r2SCAN shifted to the HSE06 gap predicts that KBe2H5 (C2) has a refractive index at long wavelengths of 1.63, an electronic permittivity of 2.67, a refractive index at 589 nm of 1.66, a birefringence at long wavelengths of 0.031, a birefringence at 589 nm of 0.033 and a Abbe number of 37.
r2SCAN shifted to the HSE06 gap predicts that CaH4C4O6 (C2221) has a refractive index at long wavelengths of 1.65, an electronic permittivity of 2.72, a refractive index at 589 nm of 1.67, a birefringence at long wavelengths of 0.152, a birefringence at 589 nm of 0.161 and a Abbe number of 61.
r2SCAN+rVV10 shifted to the HSE06 gap predicts that Cs2Nb3O5Cl7 (C2/c) has a refractive index at long wavelengths of 1.97, an electronic permittivity of 3.90, a refractive index at 589 nm of 2.05, a birefringence at long wavelengths of 0.059, a birefringence at 589 nm of 0.081 and a Abbe number of 16.
r2SCAN+rVV10 shifted to the HSE06 gap predicts that FrNaPo (P4/nmm) has a refractive index at long wavelengths of 2.24, an electronic permittivity of 5.02, a refractive index at 589 nm of 2.57, a birefringence at long wavelengths of 0.005, a birefringence at 589 nm of 0.107 and an onset of direct absorption at 1 per μm of 1.90 eV.
r2SCAN+rVV10 shifted to the HSE06 gap predicts that Rb2KNa3Br6 (C2/m) has a refractive index at long wavelengths of 1.65, an electronic permittivity of 2.73, a refractive index at 589 nm of 1.68, a birefringence at long wavelengths of 0.006, a birefringence at 589 nm of 0.007 and a Abbe number of 37.
r2SCAN shifted to the HSE06 gap gives ordered Na1.5Li0.5Se (P-4m2) a refractive index at long wavelengths of 1.93, an electronic permittivity of 3.73, a refractive index at 589 nm of 2.02, a birefringence at long wavelengths of 0.000, a birefringence at 589 nm of 0.000 and a Abbe number of 13.
r2SCAN+U shifted to the HSE06 gap gives Ba3Mn2PtO9 (R-3m) a refractive index at long wavelengths of 2.30, an electronic permittivity of 5.29, a refractive index at 589 nm of 2.42, a birefringence at long wavelengths of 0.171, a birefringence at 589 nm of 0.192 and a Abbe number of 13.
r2SCAN shifted to the HSE06 gap gives GaCrS3 (C2/c) a refractive index at long wavelengths of 2.76, an electronic permittivity of 7.63, a refractive index at 589 nm of 3.15, a birefringence at long wavelengths of 0.071, a birefringence at 589 nm of 0.073 and an onset of direct absorption at 1 per μm of 2.17 eV.
r2SCAN shifted to the HSE06 gap predicts that Cu2GaBSe4 (I-4) has a refractive index at long wavelengths of 2.82, an electronic permittivity of 7.94, a refractive index at 589 nm of 3.17, a birefringence at long wavelengths of 0.003, a birefringence at 589 nm of 0.071 and an onset of direct absorption at 1 per μm of 2.23 eV.
r2SCAN shifted to the HSE06 gap gives Na3Er(PO4)2 (C2/m) a refractive index at long wavelengths of 1.60, an electronic permittivity of 2.56, a refractive index at 589 nm of 1.61, a birefringence at long wavelengths of 0.018, a birefringence at 589 nm of 0.019 and a Abbe number of 72.
r2SCAN+rVV10 shifted to the HSE06 gap gives C13H11BrF3NO4 (P-1) a refractive index at long wavelengths of 1.68, an electronic permittivity of 2.81, a refractive index at 589 nm of 1.71, a birefringence at long wavelengths of 0.243, a birefringence at 589 nm of 0.274 and a Abbe number of 26.
r2SCAN shifted to the HSE06 gap gives Ba4PdTaO8 (Cmmm) a refractive index at long wavelengths of 2.23, an electronic permittivity of 4.97, a refractive index at 589 nm of 2.46, a birefringence at long wavelengths of 0.080, a birefringence at 589 nm of 0.299 and an onset of direct absorption at 1 per μm of 2.56 eV.
r2SCAN+rVV10 shifted to the HSE06 gap predicts that KTlPb2Cl8 (P2/m) has a refractive index at long wavelengths of 1.97, an electronic permittivity of 3.87, a refractive index at 589 nm of 2.09, a birefringence at long wavelengths of 0.076, a birefringence at 589 nm of 0.148 and an onset of direct absorption at 1 per μm of 2.50 eV.
r2SCAN shifted to the HSE06 gap predicts that Rb2LiIrF6 (Fm-3m) has a refractive index at long wavelengths of 1.58, an electronic permittivity of 2.48, a refractive index at 589 nm of 1.59, a Abbe number of 76, an onset of direct absorption at 1 per μm of 4.77 eV and a theoretical onset above band gap of 0.25 eV.
r2SCAN shifted to the HSE06 gap gives CaSn(PO4)2 (C2/m) a refractive index at long wavelengths of 1.66, an electronic permittivity of 2.76, a refractive index at 589 nm of 1.67, a birefringence at long wavelengths of 0.048, a birefringence at 589 nm of 0.050 and a Abbe number of 66.
r2SCAN shifted to the HSE06 gap predicts that CsTaWO6 (Imma) has a refractive index at long wavelengths of 2.13, an electronic permittivity of 4.54, a refractive index at 589 nm of 2.21, a birefringence at long wavelengths of 0.015, a birefringence at 589 nm of 0.013 and a Abbe number of 19.
r2SCAN+rVV10 shifted to the HSE06 gap predicts that (NO)(SO3Cl) (P21/c) has a refractive index at long wavelengths of 1.86, an electronic permittivity of 3.44, a refractive index at 589 nm of 1.96, a birefringence at long wavelengths of 0.126, a birefringence at 589 nm of 0.179 and a Abbe number of 9.6.
r2SCAN+U+rVV10 shifted to the HSE06 gap gives Ni3(PO4)2·8H2O (C2/m) a refractive index at long wavelengths of 1.63, an electronic permittivity of 2.66, a refractive index at 589 nm of 1.64, a birefringence at long wavelengths of 0.032, a birefringence at 589 nm of 0.033 and a Abbe number of 70. In experiments on Ni3(PO4)2·8H2O (C2/m), the refractive index is 1.632 (arupite, at 589 nm, least principal value).
r2SCAN+U+rVV10 shifted to the HSE06 gap gives NiNCl2 (C2/m) a refractive index at long wavelengths of 1.72, an electronic permittivity of 2.95, a refractive index at 589 nm of 1.75, a birefringence at long wavelengths of 0.110, a birefringence at 589 nm of 0.119 and a Abbe number of 32.
r2SCAN+rVV10 shifted to the HSE06 gap gives KH2At (P21/m) a refractive index at long wavelengths of 1.70, an electronic permittivity of 2.88, a refractive index at 589 nm of 1.74, a birefringence at long wavelengths of 0.047, a birefringence at 589 nm of 0.051 and a Abbe number of 21.
r2SCAN+U+rVV10 shifted to the HSE06 gap predicts that CaFe2Br8 (C2/m) has a refractive index at long wavelengths of 1.92, an electronic permittivity of 3.69, a refractive index at 589 nm of 2.04, a birefringence at long wavelengths of 0.123, a birefringence at 589 nm of 0.187 and a Abbe number of 7.6.
r2SCAN+rVV10 shifted to the HSE06 gap gives ordered Cs0.2Rb0.8H (Immm) a refractive index at long wavelengths of 1.64, an electronic permittivity of 2.67, a refractive index at 589 nm of 1.69, a birefringence at long wavelengths of 0.001, a birefringence at 589 nm of 0.001 and a Abbe number of 16.
r2SCAN+U shifted to the HSE06 gap predicts that σ-Ni2P2O7 has a refractive index at long wavelengths of 1.74, an electronic permittivity of 3.03, a refractive index at 589 nm of 1.76, a birefringence at long wavelengths of 0.014, a birefringence at 589 nm of 0.015 and a Abbe number of 60.
r2SCAN+rVV10 shifted to the HSE06 gap gives CsCrP2O2Se4S (C2) a refractive index at long wavelengths of 3.13, an electronic permittivity of 9.78, a refractive index at 589 nm of 2.43, a birefringence at long wavelengths of 1.741, a birefringence at 589 nm of 0.629 and an onset of direct absorption at 1 per μm of 0.94 eV.
r2SCAN+rVV10 shifted to the HSE06 gap gives TlCu2ZrCl8 (P-1) a refractive index at long wavelengths of 2.20, an electronic permittivity of 4.85, a refractive index at 589 nm of 1.92, a birefringence at long wavelengths of 0.469, a birefringence at 589 nm of 0.268 and an onset of direct absorption at 1 per μm of 1.04 eV.
r2SCAN shifted to the HSE06 gap predicts that ZnBeSe2 (P3m1) has a refractive index at long wavelengths of 2.39, an electronic permittivity of 5.74, a refractive index at 589 nm of 2.50, a birefringence at long wavelengths of 0.056, a birefringence at 589 nm of 0.066 and a Abbe number of 19.
r2SCAN+U shifted to the HSE06 gap gives CuCo3(PO4)4 (Pm) a refractive index at long wavelengths of 2.19, an electronic permittivity of 4.81, a refractive index at 589 nm of 2.55, a birefringence at long wavelengths of 0.356, a birefringence at 589 nm of 0.691 and an onset of direct absorption at 1 per μm of 1.67 eV.
r2SCAN shifted to the HSE06 gap predicts that K5EuMo4O16 (P2/m) has a refractive index at long wavelengths of 1.79, an electronic permittivity of 3.20, a refractive index at 589 nm of 1.82, a birefringence at long wavelengths of 0.035, a birefringence at 589 nm of 0.038 and a Abbe number of 34.
r2SCAN shifted to the HSE06 gap gives In2WO6 (P212121) a refractive index at long wavelengths of 2.17, an electronic permittivity of 4.72, a refractive index at 589 nm of 2.25, a birefringence at long wavelengths of 0.039, a birefringence at 589 nm of 0.037 and a Abbe number of 21.
r2SCAN+rVV10 shifted to the HSE06 gap gives LaBiIn2Se4 (P2/m) a refractive index at long wavelengths of 3.77, an electronic permittivity of 14.2, a refractive index at 589 nm of 4.71, a birefringence at long wavelengths of 0.257, a birefringence at 589 nm of 0.190 and an onset of direct absorption at 1 per μm of 1.02 eV.
r2SCAN shifted to the HSE06 gap gives PdSe (P42/mbc) a refractive index at long wavelengths of 4.30, an electronic permittivity of 18.5, a refractive index at 589 nm of 4.80, a birefringence at long wavelengths of 0.150, a birefringence at 589 nm of 0.290 and an onset of direct absorption at 1 per μm of 1.02 eV.
r2SCAN shifted to the HSE06 gap gives Zn3V2TeO10 (P21/c) a refractive index at long wavelengths of 2.02, an electronic permittivity of 4.08, a refractive index at 589 nm of 2.08, a birefringence at long wavelengths of 0.129, a birefringence at 589 nm of 0.146 and a Abbe number of 23.